Simulation summary

Within r2SCAN+rVV10, the reaction [C6H6N]* + Hf(MeCp)2Me2 → Me* + [C6H6N]Hf(MeCp)2Me (Hf(MeCp)2Me2 = dimethylbis(methylcyclopentadienyl)hafnium) at a full inhibitor layer of aniline (bound by aniline → C6H6N* + ½ H2; 5.4 per nm²) on bare Cu(111) slab (1.48 nm² supercell) (remark: not checked against measurements; a surface atom is drawn up, over an unknown barrier; an inhibitor lifts off the surface, over an unknown barrier; an unconfirmed saddle) is found to have a TS energy relative to separated reactants of 1.68 eV and a ΔE‡ (from the adsorbed state) of 2.20 eV.
The reaction N-H* + HfCl4 → N-HfCl3* + HCl at a full inhibitor layer of butanethiol (bound by BuSH + NH2* → C4H9S* + NH3; 3.4 per nm²), less one molecule per cell, on Si(100)-(2×1), with one NH2 and one H on each dimer, and every NH2 on the same side of the row (1.18 nm² cell, gas at 10 Pa) was studied in transition-state theory on rev-vdW-DF2//r2SCAN+rVV10 (remark: not checked against measurements; from a constrained structure, not a true saddle; with estimated vibrations), where its Arrhenius activation energy of the reaction from the adsorbed state at 250 °C equals 1.48 eV, its log10[k(250 °C)/s⁻¹] for the adsorbed precursor state reacting equals 0.0, its decadic logarithm of the reverse reaction rate constant, k in s⁻¹, at 250 °C equals 10.5 and its decadic logarithm of the reaction probability per incident molecule at 250 °C equals -6.2.